Compound & Space group & System & Theory & Remark & Result \\
\hline
trigonal Ti2C & No. 164 & - & HSE06 hybrid DFT & - & density of states N(E) averaged over approximately E_F ± 0.2 eV 0.455 states/eV per atom; avg. Fermi velocity v_F 3.903 10⁵ m/s \\
tetragonal Cu3CoTi4 & No. 107 & - & r2SCAN+rVV10 & - & density of states N(E) averaged over approximately E_F ± 0.2 eV 0.780 states/eV per atom \\
tetragonal YCa3 & No. 129 & (001) face, 21.5 Å film & DFT (PBEsol) & - & density of states N(E) averaged over approximately E_F ± 0.2 eV 1.286 states/eV per atom \\
Ga4PdPtSc2 & - & (010) film, about 8 Å thick (on the ordered crystal's own axes) & vdW-DF-C09 & - & density of states N(E) averaged over approximately E_F ± 0.2 eV 0.523 states/eV per atom \\
PdNiSb & F-43m & (110) surface, 4.1 Å film & r2SCAN+rVV10 & - & density of states N(E) averaged over approximately E_F ± 0.2 eV 0.661 states/eV per atom \\
HfPo & Fm-3m & (001) surface, 5.9 Å film & GAM & doubtful & density of states N(E) averaged over approximately E_F ± 0.2 eV 0.828 states/eV per atom \\
monoclinic MnCrSe4 & No. 10 & sheet, 2 layers & HSE06 hybrid DFT & - & density of states N(E) averaged over approximately E_F ± 0.2 eV 0.220 states/eV per atom; degree of spin polarisation around E_F 45.22 %; highest spin magnetic moment among all atomic sites 3.640 μB \\
Nb4ZnSi & P4/mcc & (101) surface, 7.8 Å film & r2SCAN meta-GGA & - & density of states N(E) averaged over approximately E_F ± 0.2 eV 0.810 states/eV per atom \\
CoPtNi2Si5 & P3m1 & - & DFT (PBEsol) & - & density of states N(E) averaged over approximately E_F ± 0.2 eV 0.383 states/eV per atom; G_H 47.69 GPa; modulus of elasticity (Hill average) 131.1 GPa; C11 239.3 GPa; C12 151.0 GPa; C13 137.8 GPa \\
tetragonal Zn3Rh4Sb & No. 139 & (100) face, 4.3 Å film & HSE06 hybrid DFT & - & density of states N(E) averaged over approximately E_F ± 0.2 eV 0.553 states/eV per atom \\
tetragonal NbLaPO & No. 129 & (100) face, 12.0 Å film & HSE06 hybrid DFT & - & density of states N(E) averaged over approximately E_F ± 0.2 eV 0.241 states/eV per atom \\
tetragonal InBaP & No. 129 & (110) face, 9.6 Å film & GAM & - & density of states N(E) averaged over approximately E_F ± 0.2 eV 0.272 states/eV per atom \\